Q: What does DFT-HSE06 give for NaCmNb$_{4}$O$_{12}$ [#139]?
A: The calculated band-gap energy is 2.79 eV.